Computed values

Ge-I, interstitial Ti atom, at the measured lattice, charge +2, spin 1, about C3v symmetry, nucleus: Ge with 4 Ge at 2.44 to 2.45 Å, 6.18 Å from the atom with the most spin, mean of 3 alike; r2SCAN on HSE06 geometries (remark: a mean over unlike nuclei or directions; the isotropic part lacks core polarization); isotropic component of the germanium-73 hyperfine tensor: -1.73 MHz; ⁷³Ge dipolar hyperfine constant T (A∥ = a_iso + 2T): -0.10 MHz